Calculated properties

- thermal ALD of Ir on Ir(100) from Ir(EtCp)(cod), then H2, doses: 10 Pa for 2 s then 100 Pa for 10 s, with 5 s purges, cod: 1,5-cyclooctadiene: a mean-field microkinetic model on r2SCAN+rVV10//rev-vdW-DF2 (worse than guessing on published processes) (remark: this model missed its lab check; the model has no sink for the precursor's carbon, so any that stays limits growth; no sign that the precursor is stable) highest temperature of the ALD window, scanned from 50 to 400 °C 400 °C
- thermal ALD of Ru on Ru(0001) using Ru(CO)5 and N2O, doses: 10 Pa for 2 s then 100 Pa for 10 s, with 5 s purges: a mean-field microkinetic model on r2SCAN+rVV10//rev-vdW-DF2 (worse than guessing on published processes) (remark: this model missed its lab check; the model has no sink for the precursor's carbon, so any that stays limits growth; no sign that the precursor is stable; near this end, growth that counts as self-limited may still rise with the dose) highest temperature of the ALD window, scanned from 50 to 400 °C 125 °C
- thermal ALD of Cu on Cu(111) from Cu(hfac)2, then O2, then NH3, doses: 10 Pa for 2 s then 100 Pa for 10 s then 100 Pa for 10 s, with 5 s purges, hfac: hexafluoroacetylacetonate: a mean-field microkinetic model on r2SCAN+rVV10//rev-vdW-DF2 (worse than guessing on published processes) (remark: this model missed its lab check; the precursor already loosens a ligand as it lands; the model has no sink for the precursor's carbon, so any that stays limits growth; no sign that the precursor is stable; saturation is unsure, as dense layers rebuild the surface) highest temperature of the ALD window, scanned from 50 to 400 °C 400 °C
- NiCp2/Si3H8 thermal ALD process for NiSi2 on Si-terminated NiSi2(111), doses: 10 Pa for 2 s then 100 Pa for 10 s, with 5 s purges: a mean-field microkinetic model on optB88-vdW//rev-vdW-DF2 (worse than guessing on published processes) (remark: this model missed its lab check; growth from the precursor alone may be false; the model has no sink for the precursor's carbon, so any that stays limits growth; no sign that the precursor is stable; a dose's limit may be the assumed depth at some temperatures) highest temperature of the ALD window, scanned from 50 to 400 °C 325 °C
- thermal ALD of CoSi2 on Co/Si-terminated CoSi2(110) from Co(iPr-amd)2, then SiH4, then H2, doses: 10 Pa for 2 s then 100 Pa for 10 s then 100 Pa for 10 s, with 5 s purges, iPr-amd: N,N'-diisopropylacetamidinate: a mean-field microkinetic model on optB88-vdW//rev-vdW-DF2 (worse than guessing on published processes) (remark: this model missed its lab check; the precursor already loosens a ligand as it lands; the model has no sink for the precursor's carbon, so any that stays limits growth; no sign that the precursor is stable) highest temperature of the ALD window, scanned from 50 to 400 °C 400 °C
- thermal ALD of W on W(110) using W(CH3)6 and O2, doses: 10 Pa for 2 s then 100 Pa for 10 s, with 5 s purges: a mean-field microkinetic model on optB88-vdW//rev-vdW-DF2 (worse than guessing on published processes) (remark: this model missed its lab check; the growth of metal is probably false, as such processes give oxides; the model has no sink for the precursor's carbon, so any that stays limits growth; no sign that the precursor is stable; saturation is unsure, as dense layers rebuild the surface) highest temperature of the ALD window, scanned from 50 to 400 °C 400 °C
- thermal ALD of Rh on Rh(211) using Rh(EtCp)(COD) followed by H2O, doses: 10 Pa for 2 s then 100 Pa for 10 s, with 5 s purges, cod: 1,5-cyclooctadiene: a mean-field microkinetic model on rev-vdW-DF2 (worse than guessing on published processes) (remark: this model missed its lab check; every site acts as a step edge in the model; the precursor already loosens a ligand as it lands; the model has no sink for the precursor's carbon, so any that stays limits growth; no sign that the precursor is stable; rests on which adsorbates are assumed to crowd each other; the precursor may go on decomposing, so the real window may end far lower; the film may be impure) highest temperature of the ALD window, scanned from 50 to 400 °C 400 °C
- thermal ALD of Ni on Ni(111) using Ni(CH2CHCH2)2 and H2, doses: 10 Pa for 2 s then 100 Pa for 10 s, with 5 s purges: a mean-field microkinetic model on optB88-vdW//rev-vdW-DF2 (worse than guessing on published processes) (remark: this model missed its lab check; the model has no sink for the precursor's carbon, so any that stays limits growth; no sign that the precursor is stable) highest temperature of the ALD window, scanned from 50 to 400 °C 225 °C